Computed values

When monoclinic Mg<sub>2</sub>Rh<sub>2</sub>In<sub>3</sub> (C2/m, #12) is calculated with r2SCAN, the colour CIELAB (L*) is 77, the colour CIELAB (a*) is 1, the colour CIELAB (b*) is 2 and the colour CIELAB (C*) is 2.

When tetragonal LaNi<sub>2</sub>Al<sub>2</sub> (P4/nmm, #129) is calculated with r2SCAN, the states at the Fermi level per eV per atom of its element (La 5d) is 0.92, the states at the Fermi level per eV per atom of its element (La 4f) is 0.079, the states at the Fermi level per eV per atom of its element (Ni 3d) is 0.53 and the states at the Fermi level per eV per atom of its element (Al 3p) is 0.65.

We ran r2SCAN on FeCuSb2 (P-3m1) and found that its shear modulus is 34.4 GPa, its Young's modulus is 90.7 GPa, its Poisson ratio is 0.32, its density is 7.80 g/cm³, its hydrostatic bulk modulus is 82.7 GPa and its universal anisotropy index is 0.27.

We ran r2SCAN on monoclinic Mg<sub>2</sub>CuGa<sub>6</sub> (C2/m, #12) and found that its unscreened plasma energy of free electrons is 7.70 eV, its least unscreened plasma energy over polarisations is 6.41 eV, its lowest plasmon is 13.92 eV, its plasmonic quality −ε1/ε2 at 633 nm is 1.1, its sunlight absorbed by an opaque piece is 19 % and its daylight through a 10 nm film is 13 %.

When kröhnkite-type Na<sub>2</sub>Cd(SO<sub>4</sub>)<sub>2</sub>·2H<sub>2</sub>O is calculated with r2SCAN, the mean Bader basin volume (Na) is 8.7 Å³, the mean Bader basin volume (Cd) is 14.4 Å³, the mean Bader basin volume (H) is 1.6 Å³, the mean Bader basin volume (S) is 3.5 Å³ and the mean Bader basin volume (O) is 15.8 Å³.

We ran r2SCAN+rVV10 shifted to the HSE06 gap on triclinic C<sub>10</sub>H<sub>10</sub>O<sub>4</sub> (P-1, #2) and found that its refractive index at 589 nm (at 46° from c) is 1.50, its refractive index at 589 nm (at 31° from a) is 1.83 and its refractive index at 589 nm (at 28° from b) is 1.92.

We ran r2SCAN on tetragonal TiV<sub>3</sub>Al<sub>2</sub> (P4/nmm, #129) and found that its states at the Fermi level per eV per atom of its element (Ti 3d) is 0.48, its states at the Fermi level per eV per atom of its element (V 3d) is 0.71 and its states at the Fermi level per eV per atom of its element (Al 3p) is 0.13.

We ran r2SCAN on monoclinic Y<sub>2</sub>RhGeSi (C2/m, #12) and found that its reflectance (450 nm) is 44 %, its reflectance (550 nm) is 42 %, its reflectance (633 nm) is 48 % and its reflectance (650 nm) is 48 %.

We ran r2SCAN on tetragonal V<sub>5</sub>Mn<sub>4</sub>Pd (P4/mmm, #123) and found that its absorption of a small sphere in water (400 to 700 nm) is 12 μm²/μm³ and its absorption of a small sphere in water (700 to 1350 nm) is 6.0 μm²/μm³.

We ran r2SCAN on tetragonal Sc<sub>3</sub>TiAl<sub>4</sub> (P4/mmm, #123) and found that its field gradient Vzz (Ti) is 1.18 ×10²¹ V/m², its field gradient's asymmetry (Ti) is 0.00, its quadrupole coupling size (Ti) is 7.07 MHz and its highest NQR line (Ti) is 1.51 MHz.

When hexagonal TmMgGa (P-62m, #189) is calculated with r2SCAN, the absorption of a small sphere in water (400 to 700 nm) is 14 μm²/μm³ and the absorption of a small sphere in water (700 to 1350 nm) is 3.2 μm²/μm³.

When MnCoNiSb (F-43m) is calculated with r2SCAN, the electrons per atom (filled shells, Mn 3d) is 5.7, the band centre from the Fermi level (filled shells, Mn 3d) is -3.22 eV, the electrons per atom (filled shells, Co 3d) is 7.9, the band centre from the Fermi level (filled shells, Co 3d) is -2.83 eV, the electrons per atom (filled shells, Ni 3d) is 9.0 and the band centre from the Fermi level (filled shells, Ni 3d) is -2.68 eV.